* monoclinic Ti2SiGe (C2/m, no. 12), As-for-Si substitution (As_Si), doped with 25% arsenic: r2SCAN density of states within about 0.4 eV of the Fermi energy 0.523 states/eV per atom
* cubic Ti6AlTlN2 (Fm-3m, no. 225): LAK enthalpy of mixing ΔH_mix from the Pm-3m end members Ti3TlN and Ti3AlN 15.43 meV/atom
* RhCu3Al8 (C2), neutral Al vacancy (site 4 of 4), 36-atom cell, from the pure elements: PET-OMat-S (machine-learned potential) formation enthalpy 1.4 eV
* monoclinic Ru3Rh4 (C2/m, no. 12), (100)-oriented surface, 8.9 Å slab: PBE mean distance to the closest neighbouring atom 2.606 Å, film thickness (nucleus to nucleus) 7.937 Å, shortest interatomic distance 2.543 Å
* GeSi2N4 (Pm), neutral N vacancy (site 4 of 8), 28-atom cell: PBEsol (remark: doubtful) total spin magnetic moment of the cell 0.339 μ_B, largest atomic spin magnetic moment 0.072 μ_B
* BaSrO2 (C2/m), neutral Ba-on-Sr antisite, under -3.6% of biaxial strain in the (11-20) plane ({110} on the underlying cubic axes), 36-atom cell, from the pure elements: SevenNet-l3i5 (machine-learned potential) formation enthalpy 0.8 eV
* Sc3InN4 (C2/m), (010) surface, 8.0 Å film: PBE E_vac − E_CBM 3.3 eV
* β-bismuth monoiodide, Te-for-I substitution (Te_I) (site 1 of 2), 1/12 substitution: PBE+D3(BJ) (remark: doubtful) substitution energy 1.1 eV
* monoclinic Hf2ZrS5Te (Cm, no. 8), 2D slab, 2L: PBE+D3(BJ) mean distance to the closest neighbouring atom 2.567 Å, vertical height h between the lowest and highest atoms 9.441 Å, mean interlayer spacing ⟨d⟩ 6.071 Å
* monoclinic Zr2Ti2NbN5 (C2/m, no. 12), (100)-oriented surface, 17.9 Å slab: r2SCAN calculated VBM–CBM gap 0.0 eV
* tetragonal InSi2TaO8 (I-4m2, no. 119), Cd-for-In substitution (Cd_In), 1/4 substitution: PBEsol (remark: doubtful) total spin magnetic moment of the cell 0.000 μ_B, largest atomic spin magnetic moment 0.000 μ_B
* monoclinic SnGe2Si3N8 (C2, no. 5), neutral Si vacancy defect (Vac_Si) (site 2 of 2), periodic cell with 28 atoms: PW91 total spin magnetic moment of the cell 4 μ_B, largest atomic spin magnetic moment 0.289 μ_B
* dreyerite (bismuth vanadate), (110)-oriented surface, 10.3 Å slab: PET-MAD-S 1.6 (machine-learned potential) surface energy σ 0.6 J/m²
* GeSb2Se2Te2 (R3m): rev-vdW-DF2 directionally averaged hole effective mass (harmonic mean) 0.253 m0, arithmetic mean of the Voigt and Reuss shear moduli 21.87 GPa, E_Hill 54.55 GPa, elastic constant C11 79.38 GPa, elastic constant C12 22.99 GPa
* Ba2WTeO8 (I-4): PBE enthalpy of formation -2.2 eV/atom
* tetragonal Fe4AsP (P4mm, no. 99): rev-vdW-DF2 (remark: not the ground state) density of states within about 0.4 eV of the Fermi energy 1.025 states/eV per atom, near-EF spin polarization -52.20 %, largest atomic spin magnetic moment 2.291 μ_B
* rhombohedral GeBi2Te4 (R-3m, no. 166), neutral Ge interstitial (Ge_i), 28 atoms per supercell, pure elements as reference: SevenNet-0 (machine-learned potential) (remark: doubtful: it includes the strain energy of another functional's geometry) formation enthalpy 0.6 eV
* Zr3GeO8 (I-42m): r2SCAN enthalpy of formation -3.3 eV/atom
* rhombohedral WSTe (R3m, no. 160), 2D slab, 1-layer-thick film: PET-OMAD-S+D3(BJ) (machine-learned potential) cleaving energy 1.1 J/m²
* trigonal zirconium ditelluride (ZrTe2) (P-3m1, no. 164), neutral Zr vacancy defect (Vac_Zr), 27-atom cell, Zr-rich growth conditions: LDA (remark: doubtful: it includes the strain energy of another functional's geometry) formation enthalpy 4.5 eV
* Ta3N5 (Cmcm), (001) surface, 10.3 Å film: PW91 E_vac − E_CBM 3.6 eV
* Zr6CN5 (Cmmm): PBEsol volume per atom 12 Å^3/atom
* monoclinic W2MoS4Se2 (Cm, no. 8): PET-OMat-S+D3(BJ) (machine-learned potential) incompressibility 56 GPa
* trigonal HfSSe (P-3m1, no. 164), neutral S vacancy defect (Vac_S), periodic cell with 24 atoms: LDA calculated energy gap between occupied and unoccupied states 0.000 eV
* Ag2AlInO4 (P-31m): PBEsol volumetric mass density 6.907 g/cm3, mean distance to the closest neighbouring atom 2.001 Å, a-axis lattice constant 5.333 Å, cell length c 12.34 Å, mean bond length at the In site for 6-fold coordination 2.163 Å, mean bond length at the Al site for 6-fold coordination 1.946 Å
* orthorhombic Ge2Si5 (Imm2, no. 44), As-for-Ge substitution (As_Ge) (site 4 of 4), 1/8 substitution: PBEsol substitution energy 0.4 eV
* FeSb2 (Pnnm), (010) surface, 6.4 Å film: PBEsol (remark: doubtful) mean distance to the closest neighbouring atom 2.463 Å, film thickness (nucleus to nucleus) 5.186 Å, shortest interatomic distance 2.435 Å
* cubic Si4Sn3Ge (P-43m, no. 215), neutral Si vacancy defect (Vac_Si), periodic cell with 32 atoms: r2SCAN mean outward relaxation of the nearest neighbours around the defect -0.229 Å, maximum host-atom displacement 0.287 Å
* rhombohedral scandium aluminate (ScAlO3) (R32, no. 155): PBEsol a-axis lattice constant 5.068 Å, cell length c 13.56 Å
* monoclinic GaAl3As4 (Pm, no. 6), Ge-for-Al substitution (Ge_Al) (site 1 of 6), doped with 16.7% germanium: PBE+D3(BJ) calculated energy gap between occupied and unoccupied states 0.000 eV
* rock-salt HfN (Fm-3m), (110) surface, 9.6 Å film: PBE mean distance to the closest neighbouring atom 2.203 Å, film thickness (nucleus to nucleus) 7.871 Å, shortest interatomic distance 2.145 Å
* trigonal InGaNAs (P3m1, no. 156), (11-20)-oriented surface, 7.5 Å slab: PBEsol calculated direct gap Eg,dir 0.578 eV